DFT results

MnZnSn2O6 (space group R3); LDA (remark: doubtful: it includes the strain energy of another functional's geometry); formation energy: -1.78 eV/atom
PbHg2MgTe2S2 (space group C2); PBEsol; electron effective mass m*: 0.29 m0